Simulation summary

Task: estimate the r²SCAN+rVV10 result for a film of fcc Ag (111) on phase III KNO3 (11-20) (remark: this method failed a lab check: work of separation).
Answer: W_sep 0.315 J m-2

Task: estimate the r²SCAN+rVV10 result for a film of hexagonal NbSi2 (0001) on hexagonal AuSn (10-11).
Answer: W_sep 2.34 J m-2, minimum interfacial distance 2.38 Å and contact potential difference Φ(film) − Φ(substrate) -0.510 eV

Q: What does r²SCAN+rVV10 give for a film of fcc Al (110) on orthorhombic BaCu2Se2 (100), lattice match 2 (remark: this method failed a lab check: work of separation)?
A: The W_sep is 1.74 J m-2.

Task: estimate the r²SCAN+rVV10 result for a film of zircon-type ZrSiO4 (100) on tetragonal Ba2PbO4 (110).
Answer: W_sep 1.66 J m-2, minimum interfacial distance 1.94 Å and interface dipole potential 0.642 eV

Task: estimate the r²SCAN+rVV10 result for a film of cubic LaSn3 (111) on Heusler Co2FeGa (111).
Answer: W_sep 2.93 J m-2, minimum interfacial distance 2.50 Å and contact potential difference Φ(film) − Φ(substrate) -0.484 eV

Task: estimate the r²SCAN+rVV10 result for a film of hexagonal HfB2 (0001) on cubic Cs2GeF6 (111) (remark: this method failed a lab check: work of separation).
Answer: W_sep 1.61 J m-2

Q: What does r²SCAN+rVV10 give for a film of tetragonal PdSe (100) on antifluorite Mg2Si (111)?
A: The W_sep is 1.35 J m-2, the minimum interfacial distance is 2.38 Å and the interface dipole potential is 2.17 eV.

Task: estimate the r²SCAN+rVV10 result for P21/c XeF4(10-2) on Fd-3m Ge(110).
Answer: W_sep 3.17 J m-2, minimum interfacial distance 1.73 Å and interface dipole potential 2.34 eV